Calculated properties

gaseous Ir(CO)(PF3) (name: carbonyl(trifluorophosphine)iridium) was studied in G0W0@ωB97X-D3(BJ)//ωB97X-D3(BJ) (remark: not checked against measurements), where its ionization energy of occupied level 19, counted from the highest, degenerate levels grouped equals 40.0 eV. Within G0W0@ωB97X-D3(BJ)//ωB97X-D3(BJ), gaseous CoEt(CO)3 (name: tricarbonyl(ethyl)cobalt) (remark: not checked against measurements) is found to have an ionization energy of occupied level 19, counted from the highest, degenerate levels grouped of 24.7 eV and an ionization energy of occupied level 20, counted from the highest, degenerate levels grouped of 34.7 eV. Within G0W0@ωB97X-D3(BJ)//ωB97X-D3(BJ), gaseous SiMe2(OtBu) (name: (tert-butoxo)dimethylsilicon) (remark: not checked against measurements) is found to have an ionization energy of occupied level 19, counted from the highest, degenerate levels grouped of 22.7 eV, an ionization energy of occupied level 20, counted from the highest, degenerate levels grouped of 25.1 eV and an ionization energy of occupied level 21, counted from the highest, degenerate levels grouped of 30.6 eV. gaseous WCl5(thf) (name: pentachloro(tetrahydrofuran)tungsten) was studied in G0W0@ωB97X-D3(BJ)//ωB97X-D3(BJ) (remark: not checked against measurements), where its ionization energy of occupied level 19, counted from the highest, degenerate levels grouped equals 14.9 eV, its ionization energy of occupied level 20, counted from the highest, degenerate levels grouped equals 15.5 eV, its ionization energy of occupied level 21, counted from the highest, degenerate levels grouped equals 16.1 eV, its ionization energy of occupied level 22, counted from the highest, degenerate levels grouped equals 16.3 eV, its ionization energy of occupied level 23, counted from the highest, degenerate levels grouped equals 18.3 eV and its ionization energy of occupied level 24, counted from the highest, degenerate levels grouped equals 18.5 eV. Within G0W0@ωB97X-D3(BJ)//ωB97X-D3(BJ), gaseous AsOBr2 (name: dibromooxoarsenic) (remark: not checked against measurements) is found to have an ionization energy of occupied level 19, counted from the highest, degenerate levels grouped of 29.5 eV and an ionization energy of occupied level 20, counted from the highest, degenerate levels grouped of 30.5 eV. gaseous Co(acac)(C4H6) (name: (acetylacetonato)(butadiene)cobalt) was studied in G0W0@ωB97X-D3(BJ)//ωB97X-D3(BJ) (remark: not checked against measurements; spin-contaminated), where its ionization energy of occupied level 19, counted from the highest, degenerate levels grouped equals 13.0 eV, its ionization energy of occupied level 20, counted from the highest, degenerate levels grouped equals 13.0 eV, its ionization energy of occupied level 21, counted from the highest, degenerate levels grouped equals 13.1 eV, its ionization energy of occupied level 22, counted from the highest, degenerate levels grouped equals 13.5 eV, its ionization energy of occupied level 23, counted from the highest, degenerate levels grouped equals 13.5 eV and its ionization energy of occupied level 24, counted from the highest, degenerate levels grouped equals 14.0 eV. gaseous LaPhCl2 (name: dichloro(phenyl)lanthanum) was studied in G0W0@ωB97X-D3(BJ)//ωB97X-D3(BJ) (remark: not checked against measurements), where its ionization energy of occupied level 19, counted from the highest, degenerate levels grouped equals 23.6 eV, its ionization energy of occupied level 20, counted from the highest, degenerate levels grouped equals 23.7 eV, its ionization energy of occupied level 21, counted from the highest, degenerate levels grouped equals 26.4 eV, its ionization energy of occupied level 22, counted from the highest, degenerate levels grouped equals 26.8 eV and its ionization energy of occupied level 23, counted from the highest, degenerate levels grouped equals 26.9 eV. Within G0W0@ωB97X-D3(BJ)//ωB97X-D3(BJ), gaseous CoO(OH)2 (name: dihydroxooxocobalt) (remark: not checked against measurements) is found to have an ionization energy of occupied level 19, counted from the highest, degenerate levels grouped of 17.8 eV, an ionization energy of occupied level 20, counted from the highest, degenerate levels grouped of 17.8 eV, an ionization energy of occupied level 21, counted from the highest, degenerate levels grouped of 28.4 eV, an ionization energy of occupied level 22, counted from the highest, degenerate levels grouped of 30.1 eV, an ionization energy of occupied level 23, counted from the highest, degenerate levels grouped of 30.7 eV and an ionization energy of occupied level 24, counted from the highest, degenerate levels grouped of 31.1 eV. Within G0W0@ωB97X-D3(BJ)//ωB97X-D3(BJ), gaseous V(OH)(OEt)3 (name: triethoxo(hydroxo)vanadium) (remark: not checked against measurements) is found to have an ionization energy of occupied level 19, counted from the highest, degenerate levels grouped of 23.9 eV and an ionization energy of occupied level 20, counted from the highest, degenerate levels grouped of 30.0 eV. Within G0W0@ωB97X-D3(BJ)//ωB97X-D3(BJ), gaseous MoEtCl4 (name: tetrachloro(ethyl)molybdenum) (remark: not checked against measurements) is found to have an ionization energy of occupied level 19, counted from the highest, degenerate levels grouped of 21.3 eV, an ionization energy of occupied level 20, counted from the highest, degenerate levels grouped of 24.4 eV, an ionization energy of occupied level 21, counted from the highest, degenerate levels grouped of 24.8 eV, an ionization energy of occupied level 22, counted from the highest, degenerate levels grouped of 24.9 eV, an ionization energy of occupied level 23, counted from the highest, degenerate levels grouped of 24.9 eV and an ionization energy of occupied level 24, counted from the highest, degenerate levels grouped of 25.4 eV.